Within HSE06, the Ca2BiAs (110) surface (P4/mmm) (slab thickness = 10.0 Å) is found to have a computed band gap of 0.00 eV. WPt5Cu4 (P4/mmm) was studied in HSE06, where its computed band gap equals 0.00 eV.